Computed values

Task: estimate the DFT (r2SCAN) result for the (110) surface of Ti2CrIr (Fm-3m) (6.4 Å film).
Answer: workfunction 4.50 eV

Task: estimate the DFT (r2SCAN) result for an Au substitutional on Nb ($\mathrm{Au_{Nb}}$) in M-GdNbO$_4$ (sublattice concentration 1/4).
Answer: total spin magnetic moment of the cell 28 μ_B and largest atomic spin magnetic moment 6.921 μ_B

Task: estimate the MACE-MPA-0 (machine-learned potential) result for a Cr substitutional on Si ($\mathrm{Cr_{Si}}$) in wurtz-stannite Cu$_2$HgSiS$_4$ (sublattice concentration 1/4).
Answer: substitutional energy 0.71 eV

Q: What does HISS give for a (100)-oriented surface of NaMg$_2$AlS$_4$ (I$\bar{4}$2m, #121) (12.0 Å slab)?
A: The valence band maximum below the vacuum level is 7.11 eV.